Formula & Symmetry & Case & Method & E$_{vac}$ − E$_F$ [eV] \\
\hline
ordered Ta$_{0.25}$Nb$_{0.75}$O$_2$ & Immm & (001) surface, t$_{film}$ = 3.5 Å & HSE06 & 5.59 \\